Within r2SCAN on r2SCAN+rVV10 geometries, an O atom (bonded to C and Hf; one of 3 alike) of intact adsorbed Hf(OEt)4 on a-Al2O3 (7.2 OH/nm²) (coverage 0.45 per nm²) (remark: one small patch, and a learned potential made the glass; the surface is metastable, as it has a lower form; a bond of the surface opens) is found to have an atoms-in-molecules (AIM) charge on O in the ground state of -1.22 e, a Bader charge of O with the core hole (hole charge included) of -0.71 e, an adsorbate's uptake of Bader electrons in response to core ionisation (overstates the charge transfer) of 0.11 and a highest minus lowest initial-state O 1s core-level shift (CLS) among like atoms of 0.33 eV.

A defect pair of interstitial Ga and a Ca substitutional on Ga in monoclinic Ga2O3 (charge 0, on the Ga site with 6 O at 1.94 to 2.07 Å, atom: O with 2 Ga at 1.79 to 1.86 Å and 1 Ca at 2.17 Å, 2.2 Å from the defect) was studied in r2SCAN, where its QTAIM atomic charge of O in the ground state equals -1.32 e and its Bader charge difference Δq of O (defective minus pristine crystal) equals -0.02 e.

A surface O atom (bonded to H and 2 Hf, and to Hf of the adsorbate; level with the adsorbate-free surface's top heavy atom) beside intact adsorbed Hf(NMe2)4 on hydroxylated monoclinic HfO2(001) surface (7.6 bridging OH/nm²) (coverage 0.95 per nm²) was studied in r2SCAN on r2SCAN+rVV10 geometries (remark: at best metastable, as a reacted form is lower), where its atoms-in-molecules (AIM) charge on O in the ground state equals -1.33 e and its Bader charge of O with the core hole (hole charge included) equals -1.04 e.

A surface O atom (bonded to O and 4 La; 2.1 Å below the adsorbate-free surface's top heavy atom) beside reacted SF6 (split into F4S (on La) and 2 × F (on La)) on clean (0001) surface of hexagonal La2O3 (coverage 0.83 per nm²) was studied in r2SCAN on r2SCAN+rVV10 geometries (remark: other products may be lower), where its atoms-in-molecules (AIM) charge on O in the ground state equals -0.77 e.

Hf on Y's site next to a vacancy of O in cubic Y2O3 in Ia-3 (charge -1, on the Y site with 6 O at 2.25 to 2.33 Å) was studied in r2SCAN (remark: the vacancy's electrons may be shared out unevenly), where its Bader charge on a single O atom at 3.8 Å from the defect centre equals -1.48 e, its Bader charge on a single Y atom at 3.9 Å from the defect centre equals 2.19 e, its Bader charge on a single Y atom at 4.0 Å from the defect centre equals 2.21 e, its Bader charge on a single Y atom at 4.5 Å from the defect centre equals 2.11 e, its Bader charge on a single Y atom at 4.6 Å from the defect centre equals 2.12 e and its Bader charge on a single Y atom at 4.8 Å from the defect centre equals 2.10 e.

Within r2SCAN, a defect pair of an Al substitutional on Zr and an Al substitutional on Zr in monoclinic ZrO2 in P21/c (charge 0) is found to have a q_Bader(O) averaged over 2 atoms 0.7 Å from the defect center of -0.81 e, a q_Bader(O) averaged over 2 atoms 2.7 Å from the defect center of -1.40 e, a q_Bader(O) averaged over 2 atoms 2.8 Å from the defect center of -1.44 e, a q_Bader(O) averaged over 2 atoms 3.1 Å from the defect center of -1.38 e, a q_Bader(O) averaged over 2 atoms 3.3 Å from the defect center of -1.39 e and a Bader charge on a single Zr atom at 3.4 Å from the defect centre of 2.62 e.

A surface O atom (bonded to Zn, and to Ta of the adsorbate; 0.6 Å above the adsorbate-free surface's top heavy atom) beside the adsorbed product of the step O-H* + Ta(NMe2)5 → O-Ta(NMe2)4* + HNMe2 on hydroxylated wz-ZnO(0001) (5.6 μ-OH nm⁻²) (coverage 0.92 per nm²) was studied in r2SCAN on r2SCAN+rVV10 geometries (remark: the slab has an unscreened polarization field; the product may have lower forms), where its atoms-in-molecules (AIM) charge on O in the ground state equals -1.16 e and its Bader charge of O with the core hole (hole charge included) equals -0.73 e.

A surface O atom (bonded to H and 2 Ti; level with the adsorbate-free surface's top heavy atom) beside reacted hexafluoroacetylacetone (enol) (split into C5HF6O2 (on Ti) and H (on O)) on bare rutile-phase TiO2 (110) substrate (coverage 0.87 per nm²) was studied in r2SCAN on r2SCAN+rVV10 geometries (remark: other products may be lower), where its atoms-in-molecules (AIM) charge on O in the ground state equals -1.27 e and its Bader charge of O with the core hole (hole charge included) equals -0.80 e.